Simulation summary

Sb1 Sc3 Te2 (R-3m) by r2SCAN+rVV10, for the best-conducting or the mean polarisation (remark: above a zero of ε1 at 1.25 eV that is too damped to count) -> lowest plasmon energy ħω_p (highest-conductivity or averaged polarization) 16.36 eV